Simulation summary

We ran DFT-PBEsol on beta-Si3N4 (P63/m) (-1.5% uniaxial strain along [11-20]) and found that its elastic strain energy is 2.280 meV/atom and its σ_uniaxial (tensile > 0) is -4.601 GPa.

We ran DFT-r2SCAN on Ag2MgGeSe2Te2 (C2) and found that its mean atomic volume is 29 Å3/atom.

We ran DFT-HSE06 on CaMgSe5Zn3 (Imm2) and found that its conduction-band effective mass is 0.18 m0.

When F2InO6ScSe2 (Pm) is calculated with DFT-PBEsol (remark: doubtful), the conduction-band effective mass is 1.54 m0.

We ran DFT-r2SCAN on CoMg5 (P4/mmm) and found that its mean atomic volume is 19 Å3/atom.

When CdHg5S2Se4 (P1) is calculated with HISS+SOC, the mean atomic volume is 27 Å3/atom.

We ran DFT-r2SCAN on FeMg2 (Cmcm) and found that its lowest zone-center optical phonon frequency (negative if imaginary) is 48.47 1/cm.

When Na2AgCl3 (Immm) is calculated with DFT-PBEsol, the ΔHf is -1.4 eV/atom.

When distrontium copper trioxide (Sr2CuO3) (Immm) (-2% strain applied along the [001] axis) is calculated with DFT-r2SCAN, the lowest zone-center optical phonon frequency (negative if imaginary) is 123.6 1/cm.

We ran DFT-PBEsol on FGaO4W (P4/nmm) and found that its K0 is 101 GPa.

When La2Y2O4TeSe (Amm2) (-1% biaxial strain in the (001) plane) is calculated with DFT-r2SCAN, the elastic strain energy is 2.473 meV/atom and the half-trace of the in-plane stress tensor (compression negative) is -2.008 GPa.

When SiTe4Tl2Zn (I-42m) is calculated with DFT-r2SCAN, the ΔHf is -0.4 eV/atom.